An O atom (bonded to 2 Ga and 1 Zn at 1.80 to 2.00 Å) in amorphous In-Ga-Zn oxide (In:Ga:Zn = 1:3:2) (defect-free, quenched sample 6) was studied in LAK on r²SCAN geometries (remark: such values missed their lab check; a learned potential made the glass; the sign means little, as η is near 1), where its ¹⁷O quadrupole coupling constant (C_Q) equals 5.15 MHz.
The band of the bend of OH bonded to Si (the 3rd highest in wavenumber of 6 such; one mode per cell) at the reacting site before the step Si-O-H* + HfCl4 → Si-O-HfCl3* + HCl (earlier: SiCl4 binds at O-H and loses Cl as HCl, then H2O replaces the grafted group's Cl with OH, releasing HCl (three times)) on hydroxylated (101) face of α-cristobalite SiO2 with 4.9 OH nm⁻² present as single silanols (1.6 nm² cell) was studied in rev-vdW-DF2 (remark: such values missed their lab check in r2SCAN+rVV10), where its harmonic frequency equals 1020 cm⁻¹.
Within HSE, the Li_Ga–Be_Ga center in β-Ga2O3 (in its lowest form at each charge) (remark: not checked against measurements) is found to have a (2-/-) double acceptor level above the valence band of 1.88 eV, a pressure coefficient of the energy separation from the VBM up to the (-1/-2) level of -19 meV/GPa and a pressure dependence of the (-1/-2) level depth below EC, d(EC − ET)/dP of 65 meV/GPa.
Within r²SCAN molecular dynamics, the recoil ejection of MgCl from the surface of MgO(100), initially bare, with O swapped for 2 Cl at 0.7 nm⁻² (kick along the outward normal to the group MgCl as a whole with ligands that it shared with its neighbours, which has 4 Mg-O and 3 Cl-Mg bonds to the surface and whose Mg lies 2.45 Å below the highest atom, 1.41 nm² cell at 0 K, one trajectory after a recoil of 15.18 eV) is found to have a MgCl restoring force (t = 68.51 fs) of 2.69 eV/Å, a MgCl restoring force (t = 85.85 fs) of 1.98 eV/Å, a MgCl restoring force (t = 106.07 fs) of 1.46 eV/Å and a MgCl restoring force (t = 135.38 fs) of 0.57 eV/Å.
Sn→Al substitution (Sn in place of Al) at the Σ3 (111)[1-10] symmetric tilt GB in CsCl-structure RhAl (one solute atom per 0.61 nm²) was studied in GGA-PBEsol (remark: not checked against measurements), where its min E_seg vs. substitutional solute in bulk RhAl (E_seg < 0: segregation favored) equals -0.71 eV.
Within ωB97X-D3(BJ), the gas-phase conversion of Ti(OH)F3 to Ti(OH)2F2 via protonolysis by H2O with release of HF is found to have a change in entropy from reactants to products at 298 K and 1 bar of 3.9 J/(mol K) and a zero-point energy correction to the reaction enthalpy of -4.2 kJ mol⁻¹.
Within HSE, a V_N–O complex near the SiO2/GaN(1-100) interface (0.5 Å into the GaN from interface 1) (remark: one site in one model; this method missed its lab check) is found to have a (+1/-1) charge transition level above the VBM of GaN of 2.94 eV.
gaseous Ti(CF3)Cl3 (name: trichloro(trifluoromethyl)titanium) was studied in binary-encounter-Bethe (BEB) theory on Hartree-Fock orbitals with an ωB97M-V threshold (remark: not checked against measurements), where its total electron impact ionisation cross-section at 12 eV equals 0.0388 Å² and its total electron impact ionisation cross-section at 15 eV equals 0.667 Å².
an extra Rh atom in amorphous MgAl2O4 (charge +1, mean over cells) was studied in r²SCAN+rVV10 on r²SCAN geometries (remark: not checked against measurements; a learned potential made the glass; a lower path may be missing), where its migration energy barrier to a distance of 10 Å, referenced to the lowest site equals 2.25 eV.
La on Hf's site next to interstitial Cu in monoclinic HfO2 in P21/c (charge -1, spin 1/2, about C1 symmetry, nucleus: Hf with 7 O at 2.10 to 2.26 Å and 1 Cu at 2.69 Å, 2.69 Å from the atom with the most spin) was studied in r²SCAN on HSE06 geometries (remark: hardly checked against measurements for such a metal; this charge is never the stable one; the orbital term is left out, and may be large; the isotropic part lacks core polarization), where its ¹⁷⁷Hf isotropic hyperfine parameter a_iso equals -3.94 MHz and its axial part (A∥ − A_iso)/2 of the ¹⁷⁷Hf hyperfine tensor equals 3.33 MHz.
EtOH adsorbed on AlN(10-10), with one NH2 on each top Al and one H on each top N (coverage 1.08 per nm², intact) was studied in ωB97M-V//r²SCAN+rVV10 (remark: not checked against measurements), where its E_ads (negative for stable adsorption) equals -0.58 eV.
the reaction HfCp2Cl2(g) + 15/8 SiH3Cl(g) → HfSi(s) + 13/8 CpH(g) + 7/8 SiCl2(g) + 15/16 C2H4(g) + 17/8 HCl(g) was studied in rev-vdW-DF2 (remark: this method missed its lab check, putting depositions too far uphill), where its reaction energy from total electronic energies equals 4.65 eV, its ΔrG at 200 °C, pi = 1 bar for every gas equals 2.74 eV, its ΔrG at 300 °C, pi = 1 bar for every gas equals 2.33 eV and its ΔrG at 400 °C, pi = 1 bar for every gas equals 1.94 eV.